Simulation summary

r2SCAN predicts that a Zn atom (neighbours O at 1.94, 1.95, 2.03 and 2.04 Å; H at 1.85 Å; nearest metal In at 2.85 Å; 1.85 Å from the defect) at interstitial H (charge 0; as H on metal; nearest metals Zn at 1.8 Å, Zn at 2.0 Å, In at 2.3 Å, In at 3.0 Å and Zn at 3.1 Å) in amorphous In-Zn-O with In:Zn = 1:3 (remark: a learned potential made the glass; the structure isn't a minimum in HSE06; this form is never the stable one in HSE06) has a net s spin on the atom (in its PAW sphere) of -0.009 electrons, a net p spin on the atom (in its PAW sphere) of -0.004 electrons and a net d spin on the atom (in its PAW sphere) of 0.049 electrons.